DFT results

[r2SCAN] 4H-SiC, nitrogen-carbon pair (NC–CSi), 4H polytype, charge state -1, point group Cs: average C–C bond length over 3 bonds to the defect C = 1.608 Å, mean separation of the defect's nitrogen atom from 3 neighbouring silicon atoms = 1.770 Å, total magnetic moment (spin contribution) = 0 μ_B